First-principles data

Crystal	Case	Method	Remark	Vacuum level shift relative to the unmodified surface, referenced to the electrostatic potential deep in the slab [eV]
Ge(111), each top Ge atom capped by one H, after adsorption of 1.6 H nm⁻²	1.25 nm² surface cell	rev-vdW-DF2//r2SCAN+rVV10	a rebuilt layer, which a real surface needn't reach; r2SCAN+rVV10 missed its lab check on level shifts	0.11